DFT results

* Au3Pt2Y3 (P-62m): SevenNet-0 (machine-learned potential) shear modulus (Hill average) 21.22 GPa, Young's modulus (Hill average) 59.09 GPa, elastic constant C11 113.3 GPa, elastic constant C12 83.19 GPa, elastic constant C13 76.32 GPa, elastic constant C33 124.1 GPa
* Ga5InPSb5 (P3m1): r2SCAN shear modulus (Hill average) 32.17 GPa, Young's modulus (Hill average) 80.44 GPa, elastic constant C11 99.00 GPa, elastic constant C12 33.15 GPa, elastic constant C13 26.08 GPa, elastic constant C33 115.0 GPa
* ZnSiCl6 (R-3): PET-MAD-S 1.6 (machine-learned potential) shear modulus (Hill average) 25.31 GPa, Young's modulus (Hill average) 63.15 GPa, elastic constant C11 68.01 GPa, elastic constant C12 18.91 GPa, elastic constant C13 27.04 GPa, elastic constant C33 103.1 GPa
* Cs2BaCd2Se4 (C2/m): SevenNet-0 (machine-learned potential) shear modulus (Hill average) 6.84 GPa, Young's modulus (Hill average) 17.62 GPa, Poisson's ratio (Hill average) 0.289, longitudinal speed of sound in a polycrystal 2.213 km/s, transverse speed of sound in a polycrystal 1.206 km/s, elastic Debye temperature 120.1 K
* Ti4Ru3Cu (Fmmm): PET-OMAD-S (machine-learned potential) shear modulus (Hill average) 74.40 GPa, Young's modulus (Hill average) 196.8 GPa, highest zone-centre vibration of the computed cell 296.9 cm⁻¹, energy relative to the Pmmm order 5.679 meV/atom, Poisson's ratio (Hill average) 0.323, longitudinal speed of sound in a polycrystal 5.881 km/s
* HgAl2Te4 (P-42m): PET-OMAD-S (machine-learned potential) shear modulus (Hill average) 14.68 GPa, Young's modulus (Hill average) 38.13 GPa, elastic constant C11 48.18 GPa, elastic constant C12 34.00 GPa, elastic constant C13 21.30 GPa, elastic constant C33 40.00 GPa
* AsAuC2Ti4 (P-6m2): PET-OMat-S (machine-learned potential) shear modulus (Hill average) 68.37 GPa, Young's modulus (Hill average) 179.2 GPa, elastic constant C11 236.3 GPa, elastic constant C12 102.5 GPa, elastic constant C13 119.6 GPa, elastic constant C33 266.3 GPa
* F6Li2Pb (P-31m): SevenNet-0 (machine-learned potential) shear modulus (Hill average) 24.36 GPa, Young's modulus (Hill average) 61.00 GPa, elastic constant C11 71.17 GPa, elastic constant C12 24.16 GPa, elastic constant C13 26.79 GPa, elastic constant C33 71.35 GPa
* GaNb2 (I4/mmm): PET-OMAD-S (machine-learned potential) shear modulus (Hill average) 53.07 GPa, Young's modulus (Hill average) 142.5 GPa, elastic constant C11 211.5 GPa, elastic constant C12 155.9 GPa, elastic constant C13 97.99 GPa, elastic constant C33 231.8 GPa
* La2Cd6SiGe (Amm2): PET-OMat-S (machine-learned potential) shear modulus (Hill average) 31.96 GPa, Young's modulus (Hill average) 81.35 GPa, Poisson's ratio (Hill average) 0.273, longitudinal speed of sound in a polycrystal 3.766 km/s, transverse speed of sound in a polycrystal 2.106 km/s, elastic Debye temperature 241.1 K
* CdInSbTe (R3m): LDA shear modulus (Hill average) 18.80 GPa, Young's modulus (Hill average) 50.03 GPa, elastic constant C11 77.65 GPa, elastic constant C12 36.20 GPa, elastic constant C13 32.59 GPa, elastic constant C33 85.58 GPa
* Al3CoCu3Pt (P4mm), on the lattice of CoPtNi3Al3: MACE-MPA-0 (machine-learned potential) shear modulus (Hill average) 67.55 GPa, Young's modulus (Hill average) 182.9 GPa, elastic constant C11 257.9 GPa, elastic constant C12 173.9 GPa, elastic constant C13 196.6 GPa, elastic constant C33 233.4 GPa
* In2RbSe4Tl (P-6m2): PET-OMAD-S (machine-learned potential) shear modulus (Hill average) 17.74 GPa, Young's modulus (Hill average) 46.58 GPa, elastic constant C11 65.54 GPa, elastic constant C12 32.81 GPa, elastic constant C13 27.66 GPa, elastic constant C33 66.34 GPa
* Fe5Ni6Pd (Cmmm): MACE-MPA-0 (machine-learned potential) shear modulus (Hill average) 82.84 GPa, Young's modulus (Hill average) 215.9 GPa, Poisson's ratio (Hill average) 0.303, longitudinal speed of sound in a polycrystal 5.817 km/s, transverse speed of sound in a polycrystal 3.091 km/s, elastic Debye temperature 452.0 K
* Fe5PdPt6 (Immm): SevenNet-l3i5 (machine-learned potential) shear modulus (Hill average) 48.88 GPa, Young's modulus (Hill average) 136.0 GPa, Poisson's ratio (Hill average) 0.391, longitudinal speed of sound in a polycrystal 4.230 km/s, transverse speed of sound in a polycrystal 1.790 km/s, elastic Debye temperature 249.3 K
* Nb5Ti2 (R-3m): MACE-MPA-0 (machine-learned potential) shear modulus (Hill average) 12.92 GPa, Young's modulus (Hill average) 37.55 GPa, elastic constant C11 154.8 GPa, elastic constant C12 130.4 GPa, elastic constant C13 126.0 GPa, elastic constant C33 146.9 GPa
* Rb5AgAs2 (R-3m): PET-OMat-S+D3(BJ) (machine-learned potential) shear modulus (Hill average) 7.19 GPa, Young's modulus (Hill average) 18.85 GPa, elastic constant C11 30.15 GPa, elastic constant C12 14.41 GPa, elastic constant C13 5.69 GPa, elastic constant C33 38.13 GPa
* CaCl2HgO2Pb (Cm): r2SCAN shear modulus (Hill average) 17.93 GPa, Young's modulus (Hill average) 47.82 GPa, Poisson's ratio (Hill average) 0.334, longitudinal speed of sound in a polycrystal 3.386 km/s, transverse speed of sound in a polycrystal 1.692 km/s
* CuNb3 (Cmmm): SevenNet-0 (machine-learned potential) shear modulus (Hill average) 24.43 GPa, Young's modulus (Hill average) 69.27 GPa, Poisson's ratio (Hill average) 0.418, longitudinal speed of sound in a polycrystal 4.560 km/s, transverse speed of sound in a polycrystal 1.715 km/s, elastic Debye temperature 224.8 K
* AlInNb6 (Pm-3): PET-MAD-S 1.6 (machine-learned potential) shear modulus (Hill average) 45.29 GPa, Young's modulus (Hill average) 122.1 GPa, elastic constant C11 201.0 GPa, elastic constant C12 100.0 GPa, elastic constant C44 42.11 GPa, Poisson's ratio (Hill average) 0.348
* ZrTiMn2Cu8Ga4 (I4/mmm): PET-OMat-S (machine-learned potential) shear modulus (Hill average) 37.04 GPa, Young's modulus (Hill average) 100.9 GPa, elastic constant C11 139.8 GPa, elastic constant C12 114.3 GPa, elastic constant C13 113.8 GPa, elastic constant C33 133.9 GPa
* Mn7Ni (Pmmm): MACE-MPA-0 (machine-learned potential) shear modulus (Hill average) 63.92 GPa, Young's modulus (Hill average) 161.1 GPa, Poisson's ratio (Hill average) 0.260, longitudinal speed of sound in a polycrystal 4.931 km/s, transverse speed of sound in a polycrystal 2.809 km/s, elastic Debye temperature 413.5 K
* Pb8SSe7 (P-6m2): PET-OMat-S (machine-learned potential) shear modulus (Hill average) 7.03 GPa, Young's modulus (Hill average) 19.87 GPa, Poisson's ratio (Hill average) 0.412
* Ga3InP2Sb2 (Cmm2): SG4 shear modulus (Hill average) 32.54 GPa, Young's modulus (Hill average) 83.11 GPa, Poisson's ratio (Hill average) 0.277, Vickers hardness (empirical estimate) 4.913 GPa, longitudinal speed of sound in a polycrystal 4.518 km/s, transverse speed of sound in a polycrystal 2.509 km/s